DFT (PBEsol) run on Cs2NiTeO6 [P-3m1] finished: formation energy = -1.29 eV atom⁻¹
DFT-LDA run on tetragonal Ca2FeTaO6 [No. 123] (remark: doubtful: it includes the strain energy of another functional's geometry) finished: formation energy = -3.00 eV atom⁻¹
mBEEF run on orthorhombic MgAgZn2Se4 [No. 40] (remark: doubtful: it includes the strain energy of another functional's geometry) finished: formation energy = -0.66 eV atom⁻¹
MACE-MPA-0 (machine-learned potential) run on tetragonal In3CuO [No. 127] (remark: doubtful: it relaxed to a cell whose proportions differ from the given one's by over 8%) finished: formation energy = -0.31 eV atom⁻¹
HSE06 hybrid DFT run on rhombohedral RbTaBr6 [No. 166] finished: formation energy = -1.33 eV atom⁻¹
DFT-LDA run on rhombohedral CAl4Cl6O [No. 160] finished: formation energy = -1.02 eV atom⁻¹
r2SCAN meta-GGA run on In4NPSb2 [R3m] finished: formation energy = 0.02 eV atom⁻¹
RPA@r²SCAN run on monoclinic SrMg4O5 [No. 12] (remark: doubtful: it includes the strain energy of another functional's geometry) finished: formation energy = -2.91 eV atom⁻¹
r²SCAN+rVV10 run on monoclinic Ge3STe2 [No. 8] finished: formation energy = -0.10 eV atom⁻¹
DFT-LDA run on orthorhombic TiHf2NbO8 [No. 21] (remark: doubtful: it includes the strain energy of another functional's geometry) finished: formation energy = -3.55 eV atom⁻¹
DFT (PBEsol) run on trigonal NaCuFeTeSe [No. 156] finished: formation energy = -0.26 eV atom⁻¹
MS-B86bl run on trigonal AgCuIn2Bi4 [No. 156] (remark: doubtful: it includes the strain energy of another functional's geometry) finished: formation energy = 0.07 eV atom⁻¹
r2SCAN meta-GGA run on rhombohedral Fe6IrSi [No. 166] finished: formation energy = -0.15 eV atom⁻¹
r2SCAN meta-GGA run on Sr4Zr4O11 [Amm2] finished: formation energy = -3.45 eV atom⁻¹
SevenNet-l3i5 (machine-learned potential) run on tetragonal YIn2AlN4 [No. 123] finished: formation energy = -0.36 eV atom⁻¹
r2SCAN meta-GGA run on trigonal In3BAs2Sb2 [No. 156] finished: formation energy = 0.14 eV atom⁻¹
HSE06 hybrid DFT run on orthorhombic Cs4Cu2PSb [No. 38] finished: formation energy = -0.37 eV atom⁻¹
DFT-LDA run on orthorhombic PdNi2AuIn2 [No. 65] (remark: doubtful: it includes the strain energy of another functional's geometry) finished: formation energy = -0.11 eV atom⁻¹
DFT-LDA run on monoclinic TiWPt2Si2 [No. 11] (remark: doubtful: it includes the strain energy of another functional's geometry) finished: formation energy = -0.68 eV atom⁻¹
MACE-MPA-0 (machine-learned potential) run on trigonal MnTaNb [No. 156] finished: formation energy = 0.05 eV atom⁻¹
DFT-LDA run on rhombohedral Ba6Mo2N6O [No. 148] (remark: doubtful: it includes the strain energy of another functional's geometry) finished: formation energy = -1.26 eV atom⁻¹
r2SCAN meta-GGA run on monoclinic HfTi3Al8 [No. 8] finished: formation energy = -0.47 eV atom⁻¹
DFT-LDA run on LiO2 [Fm-3m] finished: formation energy = -0.30 eV atom⁻¹
PET-OMat-S (machine-learned potential) run on hexagonal Cu2SnSb [No. 187] finished: formation energy = 0.00 eV atom⁻¹